First-principles data

PBE gives Sr₂ZrRuO₆ (space group Pmm2, orthorhombic) a magnetic moment of 0.21 μB/atom.
optB86b-vdW predicts that a sheet of VSnSe₄ (-0.75% in-plane biaxial strain) has a magnetic moment of 0.14 μB/atom.
PBE gives LaRu₃Pb₂ (space group P6/mmm, hexagonal) a magnetic moment of 0.19 μB/atom.
PBE predicts that FeI₃O₉ (space group P6₃, hexagonal) (uniaxial [0001] strain of +1.6%) (remark: not the ground state; doubtful) has a magnetic moment of 0.38 μB/atom.